Computed values

H-terminated Si(110) (one H per top-layer Si atom) vs. amorphous SiO$_2$ with 4.1 OH/nm², initial uptake of HfCl4 with no inhibitor, 10 Pa precursor partial pressure by transition-state theory on optB88-vdW//r²SCAN+rVV10 (no better than guessing on published processes) (remark: r2SCAN+rVV10 missed its lab check on sticking probabilities; first steps on ideal surfaces, not a film's selectivity; one patch of a glass that a learned potential made; the limits are for a further step that takes 1 s or no time; the slab has a lower form; this approach missed its lab check on selectivity) → lower limit of log10 of the uptake rate on H-terminated Si(110) over that on SiO2 (150 °C) -24.9, lower limit of log10 of the uptake rate on H-terminated Si(110) over that on SiO2 (250 °C) -20.9, lower limit of log10 of the uptake rate on H-terminated Si(110) over that on SiO2 (350 °C) -18.2, upper limit of log10 of the uptake rate on H-terminated Si(110) over that on SiO2 (150 °C) -15.8, upper limit of log10 of the uptake rate on H-terminated Si(110) over that on SiO2 (250 °C) -13.6, upper limit of log10 of the uptake rate on H-terminated Si(110) over that on SiO2 (350 °C) -12.0